First-principles data

## h-BN (space group P63/mmc), Si on B's site, at the measured lattice, charge 0, spin 1/2, about C3v symmetry, nucleus: B with 3 N at 1.43 to 1.46 Å, 2.63 Å from the atom with the most spin, mean of 6 alike
r2SCAN on HSE06 geometries results
quadrupole coupling eQVzz/h of ¹¹B: 3.71 MHz
net spin on the atom (in its Voronoi cell): 0.008 electrons